DFT-r2SCAN predicts that rhombohedral TeSe2 (R-3m, No. 166) (remark: doubtful: it includes the strain energy of another functional's geometry) has an energy relative to the C2 phase of 20.93 meV per atom.